- monoclinic HfO2 (space group P21/c, #14), Sn_Hf-Lu_Hf pair, charge 0, spin 1/2, about C1 symmetry, nucleus: O with 1 Sn at 2.01 Å, 1 Hf at 2.10 Å, 1 O at 2.24 Å and 1 Lu at 2.39 Å, 2.24 Å from the atom with the most spin: DD-PBE0 on HSE06 geometries ¹⁷O Fermi contact term -38.8 MHz, uniaxial hyperfine constant b of the oxygen-17 nucleus (A∥ = a + 2b) -61.1 MHz, ¹⁷O quadrupole coupling constant 6.83 MHz, net unpaired spin inside the atomic Voronoi polyhedron 0.378 electrons